Computed values

Crystal; Space group; System; Functional; Remark; Result
NiAs (nickel arsenide); -; slab cut parallel to the (112̄0) plane, film thickness ~7 Å; PBEsol; -; electronic DOS in a window of about ±0.2 eV centered on the Fermi energy 0.604 states/eV per atom
(1 1 0) LiAg₂Ga surface; Fm3̄m; d_slab = 4.4 Å; PBE; doubtful; electronic DOS in a window of about ±0.2 eV centered on the Fermi energy 0.358 states/eV per atom
(1 0 0) K₂Au₃ surface; Immm; d_slab = 9.7 Å; optB86b-vdW; doubtful; electronic DOS in a window of about ±0.2 eV centered on the Fermi energy 0.188 states/eV per atom
Ta₂Si (ditantalum silicide); I4/mcm; -; PBE; -; electronic DOS in a window of about ±0.2 eV centered on the Fermi energy 0.530 states/eV per atom
(0 0 1) bcc molybdenum surface; -; d_slab = 9.4 Å; PBE; -; electronic DOS in a window of about ±0.2 eV centered on the Fermi energy 0.954 states/eV per atom
ZrSeTe; P3m1; -; optB86b-vdW; -; "electronic DOS in a window of about ±0.2 eV centered on the Fermi energy 0.260 states/eV per atom; Fermi velocity averaged over the Fermi surface 4.236 10⁵ m/s"
(1 1 0) ZrTiGe₂Si₂ surface; F222; d_slab = 11.0 Å; r2SCAN; -; electronic DOS in a window of about ±0.2 eV centered on the Fermi energy 0.418 states/eV per atom
TiAl₄; -; slab cut parallel to the (001) plane, ~10 Å slab cut parallel to {310} of the cubic parent structure, with Pt occupying the outermost Al sites; PBE; -; electronic DOS in a window of about ±0.2 eV centered on the Fermi energy 0.767 states/eV per atom
(0 0 1) NiBi₂ surface; C2/m; d_slab = 21.8 Å; LDA; -; electronic DOS in a window of about ±0.2 eV centered on the Fermi energy 0.530 states/eV per atom
(101̄0) δ-Al₃Ni₂ surface; P3̄m1; d_slab = 3.5 Å; PBE; -; electronic DOS in a window of about ±0.2 eV centered on the Fermi energy 0.704 states/eV per atom
FeB-type manganese monoboride; -; -; PBEsol; -; "electronic DOS in a window of about ±0.2 eV centered on the Fermi energy 0.552 states/eV per atom; spin polarization near E_F 29.48 %; largest local spin magnetic moment μ_spin 1.742 μB"
ScZrGa2Ge2; Amm2; (010) surface, 9.7 Å film; PBEsol; -; electronic DOS in a window of about ±0.2 eV centered on the Fermi energy 0.440 states/eV per atom